| Compound | Symmetry | Case | Theory | Remark | ω_max(Γ) [cm-1] |
|---|---|---|---|---|---|
| Cr2HfN | P4/nmm, tetragonal | in the unit cell of HfV2N | r2SCAN meta-GGA | without LO-TO splitting | 527 |
| Ag2CdSiSeTe3 | Cm | - | DFT (PBEsol) | without LO-TO splitting | 367 |
| Au2IrIn3 | P4/mmm, tetragonal | in the unit cell of Mg3IrAu2 | HSE06 hybrid DFT | without LO-TO splitting | 195 |
| Cs2Cd3Zr2S8 | P-1 | - | r2SCAN meta-GGA | without LO-TO splitting | 394 |
| CuGa3As2Se2 | P-4m2 | - | DFT-LDA | without LO-TO splitting | 283 |
| A15 IrV3 | - | - | DFT (PBEsol) | without LO-TO splitting | 334 |
| Ni4BC | P4/mmm, tetragonal | in the unit cell of Ag4BC | PET-OMat-S (machine-learned potential) | without LO-TO splitting | 190 |
| WMgS4 | P2/c, monoclinic | (100) biaxial strain, ε = -3% | r2SCAN meta-GGA | without LO-TO splitting | 463 |
| ReFe2Ni | P4/mmm | at 2.5 GPa | DFT (PBEsol) | doubtful: it relaxed to a cell whose proportions differ from the given one's by over 8%; without LO-TO splitting | 265 |
| PbGe4C | P3m1 | - | PET-MAD-S 1.6 (machine-learned potential) | without LO-TO splitting | 644 |
| CdSr2Si | Amm2, orthorhombic | - | DFT (PBEsol) | without LO-TO splitting | 229 |
| zirconium monogermanide | Cmcm, orthorhombic | - | DFT (PBEsol) | without LO-TO splitting | 255 |
| CdHgMn2Te4 | P3m1 | - | r2SCAN meta-GGA | not the ground state; without LO-TO splitting | 190 |
| Ta2HfC2 | Immm, orthorhombic | - | HSE06 hybrid DFT | without LO-TO splitting | 667 |
| NbRhIr2 | P4/mmm | - | HSE06 hybrid DFT | without LO-TO splitting | 220 |
| Sn2GeSi | Cm, monoclinic | - | DFT (PBEsol) | without LO-TO splitting | 246 |